DFT results

VReS4, isolated sheet, +3% uniaxial strain along the shortest lattice vector by revPBE → theoretical smallest direct gap 1.215 eV
CdZn2Se3 (P6_3mc) by PBE0@PBE → theoretical smallest direct gap 2.487 eV
ordered CdS0.5Se0.5 (P3m1), (0001)-plane biaxial strain: +1.5% by HSE06@PBE → theoretical smallest direct gap 1.629 eV
ordered Si0.5Ge0.5 (P-6m2), -2% [11-20] uniaxial strain by HSE06 hybrid DFT → theoretical smallest direct gap 1.132 eV